With PBEsol, we obtain for RhNiAl2 (P4/mmm) (-1.2% biaxial strain in the (001) plane) (remark: without LO-TO splitting) a highest Γ-point phonon frequency of 396 cm^-1.
With PBE+D3(BJ), we obtain for 2H-WSSe (P63mc) a unit cell dimension a of 3.215 Å, a cell length c of 12.44 Å, a ρ_calc of 8.797 g cm⁻³ and a ⟨dNN⟩ of 2.451 Å.